DFT results

Crystal, Case, Theory, Remark, Result
rhombohedral BaTiO3, "substitutional Sr impurity at the Ba site (SrBa), chemical potentials referenced to the elemental phases", HSE06, not checked against measurements, "ΔHf (EF = E_VBM + Eg/2) -0.11 eV; energetically most favorable charge state, Fermi level halfway between VBM and CBM 0.00 e; formation energy E_f of the defect with charge 0 for a Fermi level at the top of the valence band -0.11 eV"
CuAu-ordered GaAlAs2, "substitutional Y impurity at the Al site (YAl), ordered alloy, chemical potentials referenced to the elemental phases", rev-vdW-DF2 with HSE06 band edges, not checked against measurements, "ΔHf (EF = E_VBM + Eg/2) 0.20 eV; energetically most favorable charge state, Fermi level halfway between VBM and CBM 0.00 e"